When the transition state of neutral hydrolysis of the Mo-O bond in MoO2(OH)-OMoO2OH (MoO3 cluster) in aqueous solution (4 further explicit waters, in pure water, hydrolysis; at this point: Mo-O breaks) is calculated with B3LYP-D4/C-PCM, the interatomic distance r(Mo-O) for the bond to the departing group is 3.027 Å and the imaginary frequency (absolute value) is 50 cm-1.